4H-SiC (P63mc), N on C's site next to interstitial H, 4H polytype, charge +1, spin 1/2, on the quasi-cubic site of C, about Cs symmetry, nucleus: Si with 4 C at 1.88 to 1.91 Å and 1 H at 2.00 Å, 2.0 Å from the atom with the most spin by r2SCAN on HSE06 geometries (remark: this charge is never the stable one) → atomic spin population (Voronoi partitioning) 0.011 electrons
α-quartz SiO2, B_Si-Cu_i complex, ground-state configuration in each charge state by DFT-r2SCAN (remark: not checked against measurements) → lowest principal elastic dipole moment at charge 0 (positive sign: defect expands the lattice) -3.0 eV, intermediate principal elastic dipole component, charge 0 (sign convention: positive = expansive) -2.2 eV, largest eigenvalue of the defect force-dipole tensor at charge 0 (positive when the defect expands the lattice) 2.0 eV